Crystal	Symmetry	Theory	Remark	Energy of mixing ΔE_mix (reference states: Zr2TaNb2N5 and Hf2TaNb2N5, both in space group Imm2) [meV per atom]
HfZrTaNb2N5	Imm2	DFT (PBE)	doubtful: the cell and its end members may not have kept one structure	-0.086